Computed values

formula, symmetry, system, theory, result
CaPd4Ga6, P-6m2, -, MS1, electronic DOS in a window of about ±0.4 eV centered on the Fermi energy 0.352 states/eV per atom
MoIr6Rh, P-6m2, -, HSE12s, electronic DOS in a window of about ±0.4 eV centered on the Fermi energy 0.812 states/eV per atom
Pt3NiCuAl3, R3, "Pt_Ni[0], 32-atom cell", hybrid DFT (HSE06), electronic DOS in a window of about ±0.4 eV centered on the Fermi energy 0.332 states/eV per atom
Ca3Mg4Ge4, C2/m, "v_Ca[0] (13-fold site), 33-atom cell", MS0, electronic DOS in a window of about ±0.4 eV centered on the Fermi energy 0.183 states/eV per atom
V2MoAu, P4/mmm, "Hg_Au, 1 in 8", r2SCAN+D3(BJ)-ATM, electronic DOS in a window of about ±0.4 eV centered on the Fermi energy 1.021 states/eV per atom
Zr5InPb3, P63/mcm, -, r2SCAN+rVV10, electronic DOS in a window of about ±0.4 eV centered on the Fermi energy 0.639 states/eV per atom
ordered Ba0.5Sr0.25Ca0.25, F-43m, "Sc_Ca, 1 in 8", vdW-DF3-opt2, electronic DOS in a window of about ±0.4 eV centered on the Fermi energy 1.523 states/eV per atom
Ta2RuFe3, P63/mmc, -, DFT-PBEsol, electronic DOS in a window of about ±0.4 eV centered on the Fermi energy 1.218 states/eV per atom; spin polarisation in the vicinity of the Fermi level -3.45 %; highest spin moment of any atom 0.493 μ_B
Mg3Y3AgCuZn, P-6, "Ag_Y[0], 27-atom cell", HISS, electronic DOS in a window of about ±0.4 eV centered on the Fermi energy 0.608 states/eV per atom
La2O, P4/mmm, "neutral H interstitial, 24-atom cell", hybrid DFT (HSE06), electronic DOS in a window of about ±0.4 eV centered on the Fermi energy 0.703 states/eV per atom
TiVW4N6, Pm, -, DFT (LDA), electronic DOS in a window of about ±0.4 eV centered on the Fermi energy 0.428 states/eV per atom
ordered ZrFe4Si0.5Ge1.5, Amm2, -, DFT (r2SCAN), electronic DOS in a window of about ±0.4 eV centered on the Fermi energy 0.651 states/eV per atom; spin polarisation in the vicinity of the Fermi level -28.31 %; highest spin moment of any atom 2.675 μ_B
Cr2Co, I4/mmm, "v_Cr[0], 27-atom cell", DFT-PBEsol, electronic DOS in a window of about ±0.4 eV centered on the Fermi energy 1.081 states/eV per atom
Sc12TiIn3, P4/mmm, -, BEEF-vdW, electronic DOS in a window of about ±0.4 eV centered on the Fermi energy 1.457 states/eV per atom
A15 V3Sn, Pm-3n, -, r2SCAN+SOC, electronic DOS in a window of about ±0.4 eV centered on the Fermi energy 1.260 states/eV per atom
ordered NbSe0.25S2.75, Pm, -, DFT (LDA), electronic DOS in a window of about ±0.4 eV centered on the Fermi energy 0.252 states/eV per atom
SrGa6, P4/mmm, "B_i[0], 28-atom cell", DFT (LDA), electronic DOS in a window of about ±0.4 eV centered on the Fermi energy 0.325 states/eV per atom
WMo8Pt3, P2/m, "Pt_Mo[0] (site 5 of 5), 24-atom cell", DFT (r2SCAN), electronic DOS in a window of about ±0.4 eV centered on the Fermi energy 0.740 states/eV per atom
Ta4Nb3V, P4/mmm, "Pb_Nb (14-fold site), 1 in 12", DFT (LDA), electronic DOS in a window of about ±0.4 eV centered on the Fermi energy 1.263 states/eV per atom
U2Ni12P7, P-6, "La_U (18-fold site), 1 in 4", hybrid DFT (HSE06), electronic DOS in a window of about ±0.4 eV centered on the Fermi energy 0.378 states/eV per atom; spin polarisation in the vicinity of the Fermi level -3.36 %; total spin moment m_s of the cell 8.684 μ_B; highest spin moment of any atom 2.090 μ_B
SrMg6Zn4, P-6m2, "Al_Mg (12-fold site), 1 in 18", r2SCAN+SOC, electronic DOS in a window of about ±0.4 eV centered on the Fermi energy 0.339 states/eV per atom
NiCu4Al2, R3m, -, DFT (r2SCAN), electronic DOS in a window of about ±0.4 eV centered on the Fermi energy 0.399 states/eV per atom
La2Ir4SbAs3, P-4m2, "neutral Sb-on-As antisite (5-fold site), 30-atom cell", DFT-PBEsol, electronic DOS in a window of about ±0.4 eV centered on the Fermi energy 0.502 states/eV per atom
Ti3TaRu2, P4/mmm, -, hybrid DFT (HSE06), electronic DOS in a window of about ±0.4 eV centered on the Fermi energy 0.502 states/eV per atom